Relaxed structures from a DFT study of IrCp adsorbed on Ir(100)

They can include metastable forms and reference structures, such as a clean host or a free molecule. Learned potentials proposed many of the starting structures, and made any amorphous part.

A slab (C5H5Ir81), relaxed in rev-vdW-DF2 with the first 48 atoms held:
91
Lattice="10.9144 0 0 0 10.9144 0 0 0 25" pbc="T T F"
Ir 0 0 6
Ir 2.729 0 6
Ir 5.457 0 6
Ir 8.186 0 6
Ir 0 2.729 6
Ir 2.729 2.729 6
Ir 5.457 2.729 6
Ir 8.186 2.729 6
Ir 0 5.457 6
Ir 2.729 5.457 6
Ir 5.457 5.457 6
Ir 8.186 5.457 6
Ir 0 8.186 6
Ir 2.729 8.186 6
Ir 5.457 8.186 6
Ir 8.186 8.186 6
Ir 1.364 1.364 7.929
Ir 4.093 1.364 7.929
Ir 6.822 1.364 7.929
Ir 9.55 1.364 7.929
Ir 1.364 4.093 7.929
Ir 4.093 4.093 7.929
Ir 6.822 4.093 7.929
Ir 9.55 4.093 7.929
Ir 1.364 6.822 7.929
Ir 4.093 6.822 7.929
Ir 6.822 6.822 7.929
Ir 9.55 6.822 7.929
Ir 1.364 9.55 7.929
Ir 4.093 9.55 7.929
Ir 6.822 9.55 7.929
Ir 9.55 9.55 7.929
Ir 0 0 9.859
Ir 2.729 0 9.859
Ir 5.457 0 9.859
Ir 8.186 0 9.859
Ir 0 2.729 9.859
Ir 2.729 2.729 9.859
Ir 5.457 2.729 9.859
Ir 8.186 2.729 9.859
Ir 0 5.457 9.859
Ir 2.729 5.457 9.859
Ir 5.457 5.457 9.859
Ir 8.186 5.457 9.859
Ir 0 8.186 9.859
Ir 2.729 8.186 9.859
Ir 5.457 8.186 9.859
Ir 8.186 8.186 9.859
Ir 1.364 1.364 11.826
Ir 4.093 1.364 11.819
Ir 6.821 1.365 11.817
Ir 9.549 1.364 11.818
Ir 1.363 4.1 11.829
Ir 4.099 4.086 11.806
Ir 6.822 4.092 11.819
Ir 9.543 4.086 11.806
Ir 1.365 6.821 11.818
Ir 4.086 6.822 11.829
Ir 6.822 6.821 11.827
Ir 9.557 6.822 11.829
Ir 1.363 9.543 11.829
Ir 4.1 9.557 11.806
Ir 6.822 9.551 11.818
Ir 9.542 9.558 11.806
Ir 5.457 0 13.64
Ir 8.185 0 13.64
Ir 2.733 2.732 13.637
Ir 5.457 2.729 13.64
Ir 8.186 2.728 13.64
Ir 10.91 2.731 13.637
Ir 5.454 5.453 13.637
Ir 8.19 5.453 13.637
Ir 5.455 8.191 13.636
Ir 8.189 8.191 13.637
Ir 2.733 10.911 13.637
Ir 10.91 10.911 13.637
Ir 2.738 5.448 13.69
Ir 10.908 5.448 13.691
Ir 2.738 8.193 13.691
Ir 10.908 8.192 13.693
Ir 1.355 6.832 15.441
H 0.34 4.744 17.278
H 3.014 5.16 17.273
C 0.834 5.712 17.306
C 2.249 5.931 17.311
C 0.182 6.994 17.3
H 10.024 7.166 17.288
C 2.483 7.345 17.303
H 3.455 7.829 17.272
C 1.207 8.008 17.298
H 1.045 9.083 17.284

A slab (C5H5Ir81), relaxed in rev-vdW-DF2 with the first 48 atoms held:
91
Lattice="10.9144 0 0 0 10.9144 0 0 0 25" pbc="T T F"
Ir 0 0 6
Ir 2.729 0 6
Ir 5.457 0 6
Ir 8.186 0 6
Ir 0 2.729 6
Ir 2.729 2.729 6
Ir 5.457 2.729 6
Ir 8.186 2.729 6
Ir 0 5.457 6
Ir 2.729 5.457 6
Ir 5.457 5.457 6
Ir 8.186 5.457 6
Ir 0 8.186 6
Ir 2.729 8.186 6
Ir 5.457 8.186 6
Ir 8.186 8.186 6
Ir 1.364 1.364 7.929
Ir 4.093 1.364 7.929
Ir 6.822 1.364 7.929
Ir 9.55 1.364 7.929
Ir 1.364 4.093 7.929
Ir 4.093 4.093 7.929
Ir 6.822 4.093 7.929
Ir 9.55 4.093 7.929
Ir 1.364 6.822 7.929
Ir 4.093 6.822 7.929
Ir 6.822 6.822 7.929
Ir 9.55 6.822 7.929
Ir 1.364 9.55 7.929
Ir 4.093 9.55 7.929
Ir 6.822 9.55 7.929
Ir 9.55 9.55 7.929
Ir 0 0 9.859
Ir 2.729 0 9.859
Ir 5.457 0 9.859
Ir 8.186 0 9.859
Ir 0 2.729 9.859
Ir 2.729 2.729 9.859
Ir 5.457 2.729 9.859
Ir 8.186 2.729 9.859
Ir 0 5.457 9.859
Ir 2.729 5.457 9.859
Ir 5.457 5.457 9.859
Ir 8.186 5.457 9.859
Ir 0 8.186 9.859
Ir 2.729 8.186 9.859
Ir 5.457 8.186 9.859
Ir 8.186 8.186 9.859
Ir 1.364 1.374 11.827
Ir 4.081 1.372 11.838
Ir 6.822 1.362 11.803
Ir 9.562 1.372 11.838
Ir 4.088 4.085 11.836
Ir 6.822 4.091 11.812
Ir 9.555 4.085 11.836
Ir 1.364 6.813 11.807
Ir 4.103 6.818 11.802
Ir 6.822 6.82 11.799
Ir 9.54 6.818 11.802
Ir 1.364 9.536 11.815
Ir 4.097 9.544 11.814
Ir 6.822 9.544 11.804
Ir 9.546 9.544 11.814
Ir 1.364 4.086 11.852
Ir 5.478 2.719 13.641
Ir 8.165 2.719 13.641
Ir 5.468 5.464 13.631
Ir 8.175 5.464 13.631
Ir 2.737 8.161 13.626
Ir 5.463 8.185 13.633
Ir 8.181 8.185 13.633
Ir 10.906 8.161 13.626
Ir 5.478 10.904 13.634
Ir 8.165 10.904 13.634
Ir 2.802 5.502 13.686
Ir 10.841 5.502 13.686
Ir 0.007 10.889 13.655
Ir 2.721 10.889 13.655
Ir 2.775 2.661 13.82
Ir 10.868 2.661 13.82
Ir 1.364 4.314 15.332
C 0.613 0.335 15.661
C 2.116 0.334 15.662
C 0.172 1.752 15.844
C 2.557 1.752 15.844
H 3.519 1.913 16.339
H 10.124 1.913 16.339
C 1.365 2.535 16.321
H 0.112 10.476 16.261
H 2.617 10.476 16.261
H 1.365 2.859 17.386
